With r2SCAN on HSE06 geometries, we obtain for a H(i) center in h-boron nitride (space group P63/mmc, #194) (at the measured lattice, charge 0, spin 1/2, about C3v symmetry, nucleus: B with 3 N at 1.44 to 1.45 Å, 2.43 Å from the atom with the most spin, mean of 3 alike) (remark: this charge is never the stable one; in a test radical the isotropic part was over 25% off the all-electron value) an isotropic ¹¹B hyperfine coupling constant of -1.31 MHz and a ¹¹B anisotropic hyperfine constant b (A∥ = a + 2b) of 1.12 MHz.